Simulation summary

Formula & Space group & Case & Functional & Remark & Marcus activation energy for electron capture by the defect in charge state +1 [eV] & Classical hole-capture energy barrier from the crossing of the configuration-coordinate curves, initial charge 0 [eV] & Marcus activation energy for hole capture by the defect in charge state 0 [eV] \\
\hline
cubic indium phosphide & F-43m, No. 216 & Cr atom occupying an In lattice site, spin state with total moment 2 μB for defect charge +1 and 3 μB for defect charge 0 & r²SCAN & may be a broken-symmetry spin state; such barriers missed their lab check, and real ones can be far lower & 0.40 & 0.03 & 0.02 \\